rev-vdW-DF2 gives the band of the O-H stretch of hydrogen-bonded OH bonded to two Hf (the lower in wavenumber of 2 such; one mode per cell) at the reacting site after the step O-H* + MoO2Cl2 → O-MoO2Cl* + HCl on amorphous HfO2 with 6.7 OH per nm² (1.2 nm² cell) (remark: one small patch, and a learned potential made the glass; the product may have lower forms) a mean bond length ⟨r⟩ of the stretching bonds of 0.984 angstrom.

r²SCAN+rVV10 gives P42/nmc tetragonal Hf0.25Zr0.75O2, Mg on 6.25% of cation sites, compensating O vacancies on 3.12% of O sites (fully relaxed Zr23Hf7Mg2O62 supercell, one special quasi-random structure) an effective coordination number of O of 3.4 and a mean bond length around O of 2.144 angstrom.

HSE06//r²SCAN+rVV10 predicts that the removal of one surface atom as H2O(g) on rearranged form of bare monoclinic ZrO2(001), after adsorbing 5.6 HF per nm² (1.07 nm² cell) (remark: not checked against measurements; a rebuilt layer, which a real surface needn't reach; an upper bound) has a ΔE_rem (minimum over sites found, any ligands supplied by the surface) of 0.97 eV.

PBEsol gives layered hexagonal (held flat) AlN with Ca on 16.7% of the cation sites and Si on 16.7% of the cation sites (clamped to the wurtzite phase's (0001) plane at -1% biaxial strain, one quasi-random Al32Ca8Si8N48 cell) (remark: not checked against measurements) a ΔE relative to the wurtzite film of 497.5 meV per formula unit.

transition-state theory on r²SCAN+rVV10 predicts that a single cobalt adatom on Al(111) whose surface layer is a quarter Ga (remark: not checked against measurements; the adatom is metastable, as it's lower once it enters or rearranges the surface; functionals disagree on its spin; the added element's arrangement is assumed; the prefactor is assumed, and may be tenfold off; only a scale, as the barrier is under 3 kT) has a surface exchange rate per path for the adatom at 250 °C of 1.9e+11 s⁻¹ and a surface exchange rate per path for the adatom at 400 °C of 3.7e+11 s⁻¹.

rev-vdW-DF2 predicts that *CH3CH2I → *CH2CH2I + *H on Mo(110) predosed with oxygen to 10.7 atoms nm⁻² (in-plane cell area 1.12 nm²) (remark: this method missed its lab check on clean surfaces' barriers; the layer has a lower arrangement that the search missed; the barrier may be too high, as the path starts above the reactants' lowest state; the layer rearranges into a higher form than its reference, and a lower one may exist; further bonds break past the saddle) has an activation energy from the adsorbed reactant of 1.18 eV.

DD-r²SCAN predicts that Tc on Al's site in wurtzite AlN (P63mc) (net spin 2 μB at charge +2 and 1 μB at charge +1) (remark: such barriers missed their lab check, and real ones can be far lower) has a height of the crossing point above the initial-state minimum in the configuration coordinate diagram, hole capture at q = +1 of 1.09 eV and a Marcus activation energy for hole capture by the defect in charge state +1 of 0.93 eV.

r²SCAN predicts that an O atom (bonded to 3 In and 1 Ga at 2.02 to 2.16 Å) in In-Ga-O in the amorphous phase (In:Ga at. ratio 3:1) (quenched sample no. 8, free of defects) (remark: such values missed their lab check; a learned potential made the glass) has a ¹⁷O quadrupolar coupling constant C_Q of -1.08 MHz and an EFG tensor asymmetry of 0.43.

PBEsol gives the band of the bend of OH bonded to Hf and Si (the lower in wavenumber of 2 such; one mode per cell) at the reacting site before the step Hf-O-H* + AlMe3 → Hf-O-AlMe2* + CH4 (earlier: HfCl4 binds at O-H and loses Cl as HCl, then H2O replaces the grafted group's Cl with OH, releasing HCl (three times)) on SiO2(101) (α-cristobalite, 4.9 single silanols/nm²) (in-plane cell area of 1.6 nm²) (remark: such values missed their lab check in r2SCAN+rVV10; less sure, as it couples to atoms that were held) a harmonic vibrational wavenumber ν̃ of 546 cm⁻¹.

r²SCAN+rVV10 predicts that a shorted capacitor of wurtzite Al0.67Sc0.33N (0001) between Ta-ended TaN(111) electrodes (8 cation planes thick, ordered alloy with zigzag chains of the rarer cation, rock-salt TaN strained to fit the film, abrupt single-domain model, polarized from bottom to top, with one N vacancy in the outermost layer at the bottom interface, one per 55 Å², neutral cell, planes counted from the interface that the polarization points away from) (remark: not checked against measurements; the electrode is strained by up to 5.4%; an electrode reconstructed) has a DOS at the Fermi level in cation layer 1 of 0.043 per eV per cation, a DOS at the Fermi level in cation layer 2 of 0.0047 per eV per cation, a DOS at the Fermi level in cation layer 3 of 0.00065 per eV per cation, a DOS at the Fermi level in cation layer 4 of 0.00011 per eV per cation, a DOS at the Fermi level in cation layer 5 of 0.00015 per eV per cation and a DOS at the Fermi level in cation layer 6 of 0.0014 per eV per cation.

RPBE on r²SCAN geometries gives Ni diffusing by the vacancy mechanism in RuSi (ruthenium monosilicide) (Pm-3m) (substitutional on the Si site, paired with V_Si) (remark: the same calculation in r2SCAN missed its lab check; may not be converged with the cell's size) a Q at fixed vacancy concentration of 2.75 eV.

RPBE//r²SCAN+rVV10 predicts that the reaction O-H* + SiF4 → O-SiF3* + HF (first ligand exchange) on hydroxylated α-Al2O3(0001), with 15.3 bridging OH per nm² (1.37 nm² cell) (remark: not checked against measurements; includes a rearrangement of the surface) has an E_ads before reaction (negative = bound) of 0.41 eV.

HSE06 ΔSCF on r²SCAN geometries predicts that an In atom (with a share of the trapped electrons; neighbours O at 2.10, 2.16 and 2.24 Å; nearest metal Ga at 2.64 Å; 1.35 Å from the defect) at an O vacancy (charge 0; the missing O was bonded to 1 In and 2 Ga; nearest metals In at 1.4 Å, Ga at 1.5 Å, Ga at 2.5 Å, In at 3.4 Å and Ga at 3.6 Å) in In-Ga-O in the amorphous phase (In:Ga at. ratio 1:5) (remark: not checked against measurements; a learned potential made the glass) has a ΔBE(In 3d) relative to the In mean in the defect-free film of 0.01 eV.

LC-ωPBE-D3(BJ)/SMD//B3LYP-D4 gives the cleavage of the In–P bond by HF in water for the In(OH)2(H2O)-PH2 cluster model of InP (4 additional explicit waters, etchant concentration 1 mol/L, via initial coordination of the entering group to the metal) (remark: this method missed its lab check; the change with temperature is unreliable; the metal has fewer neighbors than in many solids, so may react far more easily than its film; the metal may hold too few waters; ωB97M-V's barriers on metals are below measured ones) a log10(k_Eyring/s⁻¹) per bond at 80 °C with 1 mol/L etchant of 3.1.

harmonic transition-state theory on rev-vdW-DF2 gives the reaction Rh(acac)(cod)* → Rh(cod)* + acac* on Rh(211) precovered with 7.3 CO per nm² (1.78 nm² cell, acac: acetylacetonate, cod: 1,5-cyclooctadiene) (remark: this method missed its lab check on clean surfaces' barriers; no saddle, and the path may rise further; may be too fast, as any rise to the separated fragments isn't counted) a 200 °C forward rate constant, log10(k/s⁻¹) of 6.7, a 300 °C forward rate constant, log10(k/s⁻¹) of 7.7, a 400 °C forward rate constant, log10(k/s⁻¹) of 8.5 and a log10 of the probability of reaction per impinging gas molecule at 300 °C, provided the layer does not block it of 0.0.

DD-r²SCAN gives Sn on Hf's site in HfSiO4 (I41/amd) (net spin 0 μB at charge 0 and 1 μB at charge -1) (remark: one charge is never the lowest (negative U)) a (−/0) level relative to the valence band maximum of 6.08 eV and a (−/0) level's depth below the conduction band minimum of 2.50 eV.

LC-ωPBE-D3(BJ)/SMD//B3LYP-D4 predicts that aqueous-phase scission of the gallium–oxygen bond in Ga(OH)2(H2O)-OGa(OH)2(H2O) (a molecular model for Ga2O3) by H2O2 (whose oxygen–oxygen bond stays intact) (3 additional explicit waters, etchant concentration 1 mol/L, via initial coordination of the entering group to the metal) (remark: this method missed its lab check; includes the metal's uptake of water; the metal may hold too few waters; forms with a further bridge, which can be much lower, were left out) has a Gibbs free energy at 25 °C of intermediate Int1 (after the metal binds a new ligand other than water, before bond cleavage) referenced to the infinitely separated reactants of 12.2 kJ mol⁻¹.

r²SCAN gives interstitial Mg (Mg(i)) diffusion in W2N (ditungsten nitride) (I41/amd) a q_Bader(Mg) at the transition state of 1.55 e, a local magnetic moment on Mg in the transition state of 0 Bohr magnetons, a V_rel (saddle point) of 20.3 Å³, a nearest magnesium-nitrogen distance at the transition state of 2.08 angstrom and a nearest magnesium-tungsten distance at the transition state of 2.24 angstrom.

r²SCAN predicts that a Ga atom (bonded to 4 O; 2.77 Å from the defect) at interstitial H (charge -1; as H on metal; nearest metals Ga at 1.7 Å, In at 1.9 Å, Ga at 2.8 Å, Ga at 3.0 Å and Ga at 3.0 Å) in a-InGaZnO (In:Ga:Zn = 2:3:1) (remark: such values missed their lab check; a learned potential made the glass; usually not the lowest form at this charge) has a ⁷¹Ga quadrupole coupling constant (C_Q) of -11.7 MHz and an EFG tensor asymmetry of 0.69.

PBEsol gives the polar Pca2₁ phase of HfO2 with 6.25 cat.% Sc and compensating vacancies on 1.56% of O sites (film orientation (001), biaxial strain -1%, one Hf30Sc2O63 SQS, switching path: uniform, via Pbcm, oxygen through the cation planes) (remark: not checked against measurements) a switching barrier Eb of 160.2 meV per formula unit, an energy difference between the reversed and initial states at fixed dopant positions of 1.7 meV per formula unit and a Ps = ΔP/2 along the c axis of 66.8 μC/cm2.

r²SCAN-D4/SMD//B3LYP-D4 gives the Ge-O hydrolysis step in acidic wet etching of SiGe (modeled by the GeH(SiH3)2-OH cluster) with aqueous H3O⁺ (explicit solvation by 3 further H2O, 1 mol dm⁻³ etchant, by an associative mechanism) (remark: this method missed its lab check) a G_rel of the reactant complex (RC) at 25 °C, with the infinitely separated reactants set to zero of 20.0 kJ mol⁻¹, a relative Gibbs energy of the intermediate adduct (25 °C, separated reactants taken as zero) of 28.3 kJ mol⁻¹, a ΔG_TS2 (Ge-O breaking + H transfer, T = 25 °C, relative to the free reactants) of 25.2 kJ mol⁻¹ and a ΔGPC relative to isolated reactants (T = 25 °C) of 20.2 kJ mol⁻¹.

DD-RSH-CAM predicts that Mo on Ti's site in rhombohedral BaTiO3 (R3m) has a zero-phonon transition energy for hole capture by the q = +1 defect of 2.93 eV, a Franck–Condon relaxation energy on hole trapping by the +1 charge state of 1.20 eV, an average phonon energy for hole capture in charge state +1 of 80 meV, a lower bound to the Huang-Rhys S factor for hole capture at a centre in charge state +1 of 15.0, a classical energy barrier for hole capture by multiphonon emission at charge +1 of 0.62 eV and an emission maximum assuming radiative hole capture by a center of charge +1 of 1.73 eV.

r²SCAN+rVV10 predicts that t-phase HfO2 (P42/nmc) with 12.5 cation % Y filled layer by layer into adjacent cation planes stacked along [010] of the polar phase and compensating vacancies at 3.12% of the O positions (fully relaxed Hf28Y4O62 supercell) (remark: this method missed its lab check; the tetragonal cell is distorted, and is tetragonal only on average) has a tr(ε^S)/3 (static, relative) of 25.4, a lowest principal static dielectric constant at constant strain of 22.1, a second-largest principal static permittivity at constant strain of 25.4 and a largest eigenvalue of the static dielectric tensor at fixed strain of 28.8.

rev-vdW-DF2//r²SCAN+rVV10 gives the etch step PF3(g) → F (on 1 In) + PF2 (on 1 As) (PF3 breaking its P-F bond) on bare (110)-oriented InAs substrate (simulation cell of 1.57 nm²) (remark: not checked against measurements) an E_ads of the reactant (negative if bound) of -0.31 eV and a reaction energy from separated reactants to product of 0.04 eV.

PBEsol predicts that the open ledge with line direction [11-2] on the (111)-oriented surface of Pt (platinum) (Fm-3m) (average over 9-fold coordinated Pt atoms (neighbors within 3.32 Å) on the stepped (465) surface with 13.8 Å wide terraces and unreconstructed single-layer steps) has an outward displacement from the bulk position normal to the vicinal surface of -0.01 angstrom, an average change from bulk in the lengths of bonds to neighboring atoms of -0.6 % and a centre of gravity of the occupied d states referenced to the Fermi energy of -2.78 eV.

HSE06 predicts that vanadium replacing Ga in β-gallium oxide (C2/m) (gallium site having 6 oxygen neighbours, mean distance 2.00 Å, excess of spin-up over spin-down worth 1 μB at charge +1 and 2 μB at charge 0) (remark: the host also self-traps holes; such barriers missed their lab check, and real ones can be far lower) has a height of the crossing point above the initial-state minimum in the configuration coordinate diagram, hole capture at q = 0 of 0.51 eV and a Marcus activation energy for hole capture by the defect in charge state 0 of 0.46 eV.

r²SCAN+rVV10 gives the polar Pca2₁ phase of ZrO2 with 12.5 cat.% Al and compensating vacancies on 3.12% of O sites (film constrained in plane to the (111) net of the polar phase, biaxially strained by +2%, own lowest-energy orientation, alloy modeled by one Zr28Al4O62 SQS) (remark: the best-oriented polar phase is strongly distorted) a mean Bader charge on Al atoms of 2.59 e, a mean Bader charge on Zr atoms of 2.68 e and a mean Bader charge on O atoms of -1.38 e.

LC-ωPBE-D3(BJ)/SMD//B3LYP-D4 predicts that aqueous Si-N acid hydrolysis of Si(NH2)2(OH)-NHSiH3 (SiN cluster model) with H3O⁺ (explicit solvation by 2 further H2O, 1 mol dm⁻³ etchant, by an associative mechanism) (remark: this method missed its lab check; the change with temperature is unreliable; probably overstates the barrier, as another protonated group would leave first; ωB97M-V's Si-N barriers are far below those from measured etch rates) has a log10(k_Eyring/s⁻¹) per bond at 80 °C with 1 mol/L etchant of 4.6 and a log10(k_Eyring/s⁻¹) per bond at 160 °C with 1 mol/L etchant of 5.8.

r²SCAN predicts that an In atom (bonded to 6 O; 3.59 Å from the defect) at interstitial H (charge +1; as a hydroxyl; nearest metals Zn at 2.4 Å, Ga at 2.7 Å, Zn at 2.8 Å, Ga at 2.8 Å and Zn at 2.9 Å) in InGaZnO4 in a low-density amorphous state at 5.53 g/cm³ (remark: not checked against measurements; a learned potential made the glass; without the cell's charged background, about 0.2 eV higher per unit of positive charge; with the core hole its sign may differ) has an initial-state In 1s core-level binding energy shift relative to the In average in the defect-free film of -0.36 eV and an In 1s BE shift (initial state only, same atom, defective minus pristine) of -0.04 eV.

PBE0-D3(BJ) on r²SCAN+rVV10 geometries gives the reaction W-O + H2S → W-SH + H-O of one molecule with one W-O bond in amorphous WO3 (at one 1.81 Å bond picked as typical, with the attacked W bonded to 4 O, and the leaving O to 2 W at an angle of 124° to the bond) (remark: a learned potential made the glass; its cells are open ones, with large voids; the attacked bond doesn't fully break) a theoretical supercell bandgap at the Γ point in the transition state of 3.45 eV and a theoretical Γ-point band gap of the product supercell of 3.06 eV.

PBEsol (partly with r²SCAN force constants) + T-matrix and Boltzmann transport gives W on Ge's site in rutile GeO2 (P42/mnm) (charge +1, 1 unpaired electron, no free-carrier scattering, 1e20 defects/cm³, averaged over directions) (remark: the same calculation in r2SCAN missed its lab check on dopants that give free carriers; the defect's scattering is probably a little low; leaves out scattering by the defect's spin or reorientation) a phonon thermal conductivity degradation (T = 300 K) of 23 % and a thermal resistivity increment ΔW (300 K) of 6.8 m K/kW.

RPBE//rev-vdW-DF2 predicts that CH3CH(CH3)OH on (0001)-oriented ruthenium with a preadsorbed MeCp density of 1.9 × 10¹⁴ cm⁻² (in-plane cell area 1.59 nm²) (remark: the same calculation in rev-vdW-DF2 missed its lab check on clean surfaces) has an adsorption energy E_ads (negative = bound) of 0.20 eV.